First-principles data

compound; system; functional; remark; result
(101)-oriented alpha-cristobalite SiO₂ with 4.9 Q3 Si-OH surface sites per nm²; band of the antisymmetric Si-O stretch of OH bonded to Si (one mode per cell) at the reacting site after the step Si-O-H* + HfCl4 → Si-O-HfCl3* + HCl (earlier: SiCl4 binds at O-H and loses Cl as HCl, then H2O replaces the grafted group's Cl with OH, releasing HCl (three times)), 1.6 nm² cell; rev-vdW-DF2; the product may have lower forms; mean bond length ⟨r⟩ of the stretching bonds 1.633 Å
(111) face of silicon with one OH grafted onto each outermost silicon atom; band of the Si-O stretch of OH bonded to Si (5 modes per cell) at the reacting site before the step O-H* + MoO2Cl2 → O-MoO2Cl* + HCl, 1.2 nm² cell; r2SCAN+rVV10; an idealized termination; "mean bond length ⟨r⟩ of the stretching bonds 1.672 Å; longitudinal Cartesian force constant between the bonded atoms 22.7 eV/Å²"
hydroxyl-terminated monoclinic HfO₂(1̄11) with 2.3 terminal and 2.3 bridged OH per nm²; band of the O-H stretch of OH bonded to Hf (one mode per cell) at the reacting site before the step O-H* + SiH3(NSi2H6) → O-SiH3* + disilazane, 1.3 nm² cell; r2SCAN+rVV10; -; "mean bond length ⟨r⟩ of the stretching bonds 0.961 Å; longitudinal Cartesian force constant between the bonded atoms 49.7 eV/Å²"